First-principles data

| Formula | Space group | Case | Functional | Result |
|---|---|---|---|---|
| Ge2 Nb1 Si2 W1 | - | (100)-cut slab, approximately 12 Å thick, indexed in the ordered unit cell, with Hf on the outermost Ge sites | DFT (PBEsol) | near-Fermi-level density of states (DOS, window half-width ≈ 0.2 eV) 0.554 states/eV per atom |
| Al2 As1 In1 Sr1 | P3m1 | phosphorus-on-arsenic substitution (PAs), 1 out of 6 | MACE-MPA-0 (machine-learned potential) | substitution energy 0.00 eV |